* AuSnAs (space group C2), electrons: HSE06 with spin–orbit coupling maximum S²σ/τ at room temperature 21 ×10¹⁰ W/(m K² s), maximum S²σ/τ at 600 K 59 ×10¹⁰ W/(m K² s), maximum S²σ/τ at 900 K 96 ×10¹⁰ W/(m K² s)
* CuSnIrS4 (copper tin iridium sulfide) (space group Imma, orthorhombic): r2SCAN meta-GGA rms atomic displacement of copper per Cartesian direction at 0 K 0.051 Å, rms atomic displacement of tin per Cartesian direction at 0 K 0.035 Å, rms atomic displacement of iridium per Cartesian direction at 0 K 0.027 Å, rms atomic displacement of sulfur per Cartesian direction at 0 K 0.045 Å
* SrDy2S4 (space group Pnma): r2SCAN meta-GGA low-frequency dielectric constant 16.0
* Ag2MgGeS4 (space group Pmn21, orthorhombic): r2SCAN with spin–orbit coupling ratio of a-axis electrical conductivity to relaxation time at 900 K without doping 0.00069 ×10¹⁸ per Ω m s, ratio of b-axis electrical conductivity to relaxation time at 900 K without doping 0.00044 ×10¹⁸ per Ω m s, conductivity-to-relaxation-time ratio (undoped, c direction, 900 K) 0.00048 ×10¹⁸ per Ω m s
* Li10Zn4O9 (lithium zinc oxide) (space group P42/nmc, tetragonal), absolute temperature 300 K: r2SCAN meta-GGA κ_ph 5.7 W/m·K, phonon thermal conductivity of the isotopically pure crystal 5.8 W/m·K, κ_ph with boundary scattering for 100 nm grains 3.8 W/m·K, lattice contribution to the thermal diffusivity 1.7 mm²/s, ρc_v 3.25 MJ/(m³ K), heat-capacity-weighted anharmonic linewidth (% of frequency) 2.3
* SrCrF4 (strontium chromium fluoride) (space group I4/mcm, tetragonal), absolute temperature 600 K: r2SCAN+U frequency at which the normalised accumulated lattice thermal conductivity reaches 50% 49 cm⁻¹, frequency at which the normalised accumulated lattice thermal conductivity reaches 90% 172 cm⁻¹
* HP-KB3O5, absolute temperature 300 K: r2SCAN meta-GGA phonon frequency below which 50% of the heat is carried for a grain size of 100 nm 182 cm⁻¹, phonon frequency below which 90% of the heat is carried for a grain size of 100 nm 581 cm⁻¹
* Hg2CdO2(SO4) (space group P-1, triclinic), holes: HSE06 with spin–orbit coupling Seebeck coefficient (1e+18 cm⁻³ doping, 600 K) 676 uV/K, Seebeck coefficient (1e+19 cm⁻³ doping, 600 K) 478 uV/K, Seebeck coefficient (1e+20 cm⁻³ doping, 600 K) 282 uV/K, Seebeck coefficient (1e+21 cm⁻³ doping, 600 K) 98 uV/K
* LiInGeO4 (space group Pnma, orthorhombic), CB electrons: r2SCAN with spin–orbit coupling Seebeck coefficient (1e+18 cm⁻³ doping, 600 K) -446 uV/K, Seebeck coefficient (1e+19 cm⁻³ doping, 600 K) -253 uV/K, Seebeck coefficient (1e+20 cm⁻³ doping, 600 K) -93 uV/K
* MgCdTeSe (space group R3m, rhombohedral): r2SCAN+rVV10 lattice vibrational free energy at 50 K 25 meV per atom, lattice vibrational free energy at 100 K 18 meV per atom, lattice vibrational free energy at 200 K -7 meV per atom, lattice vibrational free energy at 298 K -44 meV per atom, lattice vibrational free energy at 600 K -199 meV per atom, lattice vibrational free energy at 1000 K -465 meV per atom
* CoGaTeO6 (space group P42nm): r2SCAN+U lattice vibrational free energy at 50 K 81 meV per atom, lattice vibrational free energy at 100 K 80 meV per atom, lattice vibrational free energy at 200 K 75 meV per atom, lattice vibrational free energy at 298 K 63 meV per atom, lattice vibrational free energy at 600 K -6 meV per atom, lattice vibrational free energy at 1000 K -152 meV per atom
* ScGaO3 (space group P63cm), at 600 K: r2SCAN meta-GGA lattice thermal conductivity along the a axis 6.3 W/m·K, lattice thermal conductivity along the b axis 6.3 W/m·K, c-axis lattice thermal conductivity 6.5 W/m·K